Calculated properties

OsAl in Pm-3m, #221, nickel impurity atoms dissolved, rich limits set by the pure elements or spontaneous vacancies, ignoring other compounds by RPBE on r2SCAN geometries (remark: the same calculation in r2SCAN missed its lab check; this route is in doubt) → Os-rich equilibrium activation enthalpy of diffusion via V_Os, with its most stable site as the zero of energy 3.96 eV, Os-rich equilibrium activation enthalpy of diffusion via V_Al, with its most stable site as the zero of energy 6.72 eV, Al-rich equilibrium activation enthalpy of diffusion via V_Os, with its most stable site as the zero of energy 3.24 eV, Al-rich equilibrium activation enthalpy of diffusion via V_Al, with its most stable site as the zero of energy 8.90 eV